First-principles data

Ba2TiO4 (space group I4/mmm) by PBE => unit-cell parameter a 4.049 Å, c-axis length 13.48 Å
ordered ZnS0.6Se0.4 (space group R3m, rhombohedral), Ga_{Zn} defect (site 4 of 5), 6.67% Ga doping by r2SCAN => unit-cell parameter a 3.890 Å, c-axis length 48.28 Å, average distance from the dopant site to its 4 nearest neighbors 2.522 Å, change in average atomic volume 1.421 %
BiCuSeO (space group P4/nmm, tetragonal) by r2SCAN => unit-cell parameter a 3.922 Å, c-axis length 9.023 Å, mass density 8.795 g cm⁻³, average nearest-neighbor distance 2.417 Å, shortest interatomic distance d_min 2.330 Å [lab value: a = 3.926, c = 8.925 Å (tetragonal layered, XRD refinement), density 8.9 g/cm³ (ZrCuSiAs type, 298 K, theoretical density from lattice parameters)]
NaAgF2 (space group Pm, monoclinic), O_{F} defect (site 5 of 6), 8.33% O doping by PBEsol => unit-cell parameter a 5.673 Å, lattice constant b 3.272 Å, c-axis length 8.628 Å, average distance from the dopant site to its 6 nearest neighbors 2.294 Å, change in average atomic volume -0.487 %
AlB2-type zirconium diboride, Ta_{Zr} defect, on 1 of 8 sublattice sites by r2SCAN => unit-cell parameter a 3.156 Å, c-axis length 3.518 Å, average distance from the dopant site to its 12 nearest neighbors 2.511 Å, change in average atomic volume -1.657 %
Ba2BiSbO6 (space group P4/mmm) by PBEsol => unit-cell parameter a 4.299 Å, c-axis length 8.561 Å, mass density 7.360 g cm⁻³, average nearest-neighbor distance 2.282 Å, avg. distance from Bi to its 6 NNs 2.190 Å
PdNiSi2 (space group Pmc21, orthorhombic) by PBEsol => unit-cell parameter a 3.348 Å, lattice constant b 5.844 Å, c-axis length 5.383 Å, mass density 6.977 g cm⁻³, average nearest-neighbor distance 2.327 Å, shortest interatomic distance d_min 2.302 Å
Mg5Se2Te3 (space group C2/m) by r2SCAN => unit-cell parameter a 12.84 Å, lattice constant b 5.778 Å, c-axis length 9.099 Å, mass density 4.592 g cm⁻³, average nearest-neighbor distance 2.783 Å, β (conventional cell) 134.8 °
Cu4Al3 (space group R-3m, rhombohedral), Ge_{Al} defect (next to 9 Al and 3 Cu), 8.33% Ge doping by PBEsol => unit-cell parameter a 2.675 Å, c-axis length 44.92 Å, average distance from the dopant site to its 12 nearest neighbors 2.720 Å, change in average atomic volume 0.153 %
Y2Mn2AlSb (space group Amm2) by PBEsol => unit-cell parameter a 5.721 Å, lattice constant b 3.928 Å, c-axis length 10.86 Å, mass density 5.939 g cm⁻³, average nearest-neighbor distance 2.735 Å, shortest interatomic distance d_min 2.544 Å
GaAlNAs (space group P3m1, trigonal) by PBEsol => unit-cell parameter a 3.564 Å, c-axis length 5.989 Å, mass density 4.678 g cm⁻³, average nearest-neighbor distance 2.060 Å, shortest interatomic distance d_min 1.882 Å
HfZrVN3 (space group P-3m1, trigonal) by PBE => unit-cell parameter a 3.163 Å, c-axis length 15.08 Å
SnGeSb4Se8, sheet by PBE => unit-cell parameter a 4.060 Å, lattice constant b 7.032 Å, height difference Δz between the highest and lowest atoms 10.75 Å
Li2BaMgAsPO8 (space group P3), Hg substituting for Li (site 1 of 2), 16.7% Hg by PBEsol => unit-cell parameter a 5.214 Å, c-axis length 7.184 Å, average distance from the dopant site to its 4 nearest neighbors 2.402 Å, change in average atomic volume 4.261 %
GeSi2N4 (space group I-42d, tetragonal) by PBE => unit-cell parameter a 6.587 Å, c-axis length 6.683 Å
Cd5BeS3Se3 (space group P3m1) by r2SCAN => unit-cell parameter a 4.126 Å, c-axis length 20.46 Å